compound  space group  case  method  θD^el [K]
orthorhombic PuSi₂ (plutonium disilicide)  Cmmm  -  PET-OMat-S (machine-learned potential)  307.5
orthorhombic YZn₄Ga₂  Cmmm  at 5 GPa  HSE06  352.2
cubic FeCo₂Pb  Fm-3m  on the lattice of FeCo2Ga  r²SCAN  415.4
MgMnCoPt  F-43m  on the lattice of MgMnRhPt  r²SCAN  310.2
Zn2Ga2N2SO  Pm  -  PBEsol  461.3
Cu4Al3  R3  -  PET-MAD-S 1.6 (machine-learned potential)  318.1
hexagonal NaInAsH  P6₃mc  -  PBEsol  255.6
triclinic Ca₂Se₃  P-1  -  HSE06  248.7
tetragonal Na₂InAlSe₄  I-4  -  r²SCAN  174.2
monoclinic CaCoGe  C2/m  at 6 GPa  PET-OMAD-S (machine-learned potential)  331.0
orthorhombic Cu₂CdSiS₂Se₂  Fmm2  -  r²SCAN  291.1
orthorhombic ordered AlP₀.₈₇₅As₀.₁₂₅  Fmm2  -  PET-OMAD-S+D3(BJ) (machine-learned potential)  485.8
rhombohedral LiScBi₂O₆  R3  -  PBEsol  314.1
monoclinic In₃AsS₃  P2₁/m  -  PBEsol  261.9
NiAs-type PtSn  P6₃/mmc  -  AM05  217.7
monoclinic CuAg₂Sn₄  C2/m  -  r²SCAN  190.9